At the r2SCAN+rVV10 level, the reaction SiH3CH3(g) → SiH2CH3* + H* (dissociative adsorption) at the two atoms of one dimer (bare Si and bare Si) on bare Si(001)-2×1 surface (A = 2.36 nm² per surface cell) shows a d(Si–Si) at the TS (bond formed) of 2.81 Å, a transition-state interatomic distance of the H–Si bond made in the reaction of 1.58 Å, a d(Si–H) at the TS (bond cleaved) of 1.76 Å and a lower bound on the magnitude of the imaginary frequency at the transition state of 169 cm-1.